First-principles data

formula, symmetry, theory, formation energy [eV/atom]
CaCrO₃, "Pnma, orthorhombic", HSE06, -2.43
Li2CrO3, C2/c, r²SCAN+U, -2.25
CuI₃, "P2/c, monoclinic", r²SCAN+rVV10, -0.09
Li₄Ti₇O₁₆, "Pnnm, orthorhombic", r²SCAN+U, -3.10